r2SCAN gives Ca6Ag2S in P2_1/c, no. 14 an energy of formation of -0.63 eV per atom.
r2SCAN predicts that LaPd2GaSi in P4/nmm, no. 129 has a field gradient Vzz (La) of 6.24 ×10²¹ V/m², a field gradient's asymmetry (La) of 0.00, a quadrupole coupling size (La) of 31.1 MHz, a highest NQR line (La) of 6.66 MHz, a field gradient Vzz (Ga) of -3.09 ×10²¹ V/m² and a field gradient's asymmetry (Ga) of 0.00.
r2SCAN+rVV10 predicts that RbAgI4 in C2/m, no. 12 has a calculated least direct gap of 1.56 eV and a calculated band gap with spin-orbit coupling of 1.29 eV.
r2SCAN gives MoRhIr6 in P-6m2, no. 187 a plasma frequency of 5.87 eV, a rms Fermi velocity of 4.35 ×10⁵ m/s, a resistivity times mean free path of 6.88 ×10⁻¹⁶ Ω m², a lowest plasma frequency of 5.43 eV, a highest plasma frequency of 6.66 eV and a resistivity times mean free path along best axis of 5.24 ×10⁻¹⁶ Ω m².
r2SCAN predicts that TmNiSi2 in Cmcm has a field gradient Vzz (Ni) of 0.34 ×10²¹ V/m², a field gradient's asymmetry (Ni) of 0.13, a quadrupole coupling size (Ni) of 1.34 MHz and a highest NQR line (Ni) of 0.674 MHz.
r2SCAN gives Sr2Ir3CuGa4 in P-4m2, no. 115 a resistivity times mean free path along worst axis of 27.9 ×10⁻¹⁶ Ω m².
r2SCAN shifted to the HSE06 gap predicts that KLa2NbO6 in C2/m, no. 12 has a refractive index at 589 nm (at 29° from c) of 1.98, a refractive index at 589 nm (along b) of 2.01 and a refractive index at 589 nm (at 13° from a) of 2.01.
r2SCAN+U predicts that CoPdO3 in R-3, no. 148 has an energy of formation of -0.89 eV per atom.
r2SCAN predicts that Ti6Co2Pt in Immm, no. 71 has a net moment of 0.00 μB per atom.
r2SCAN gives Ti2FePdPt2Al2 in P-4m2, no. 115 a highest NQR line (Al) of 0.228 MHz.
r2SCAN+rVV10 gives Na2CaPuSe4 in P2/m, no. 10 a nearest neighbours (Pu–Se) of 2.79 Å, a nearest neighbours (Ca–Se) of 2.92 Å and a nearest neighbours (Na–Se) of 2.95 Å.
r2SCAN+rVV10 gives Rb4Bi3UTe8 in R-3m a sizes of spin moments (with spin-orbit coupling, U) of 2.52 μB.